Simulation summary

* dhcp Al: rSCAN N(E) within ~0.2 eV of E_F 0.371 states/eV per atom, average Fermi velocity 13.57 10⁵ m/s
* Au-Ag-Bi compound AuAg2Bi2 (Cmce), at 2 GPa: PBE N(E) within ~0.2 eV of E_F 0.414 states/eV per atom